DFT results

Crystal, Space group, Case, Theory, Remark, ¹⁴N quadrupole coupling constant e²qQ/h [MHz]
beta-Si3N4, P63/m, "interstitial N, charge 0, spin 1/2, about Cs symmetry, nucleus: N with 1 N at 1.31 Å and 2 Si at 1.70 to 1.75 Å, part of the defect, 1.31 Å from the atom with the most spin", DD-PBE0 on HSE06 geometries, "the sign means little, as η is near 1", 2.85